First-principles data

orthorhombic Mg2GeSiN4 (space group No. 31) | r²SCANh (remark: without LO-TO splitting) | highest Γ-point phonon frequency: 889 cm⁻¹